## tetragonal AgInS2, (101) surface plane, against: CdS
band alignment (HSE06, as a correction to r2SCAN+rVV10) results
HSE06 conduction band offset relative to CdS: -0.25 eV
HSE06 valence band offset (hole barrier) from CdS: -0.43 eV
barrier height min(Φe, Φh) from CdS at the HSE06 level: -0.43 eV